Within DFT-PBE, a two-dimensional structure of molybdenum telluride MoTe2 is found to have a DOS within ~0.4 eV of E_F of 0.291 states/eV per atom.
Within DFT-r2SCAN, the point defect V_La⁰ in CaCu5-type LaNi5 (P6/mmm) (36-atom host supercell) is found to have a DOS within ~0.4 eV of E_F of 0.933 states/eV per atom, a spin polarization near E_F of -63.24 % and a max. atomic spin moment m_s of 0.740 μB.
Within DFT-PBEsol, the point defect Fe_Ni in nickel aluminum oxide NiAl2O4 (Fd-3m) (site fraction 1/4) (remark: doubtful) is found to have a DOS within ~0.4 eV of E_F of 0.435 states/eV per atom and a spin polarization near E_F of -99.96 %.
The point defect S_Ta⁰ in tantalum tungsten sulfide TaWS4 (P-3m1) (36-atom host supercell) was studied in PBE+D3(BJ), where its DOS within ~0.4 eV of E_F equals 0.281 states/eV per atom.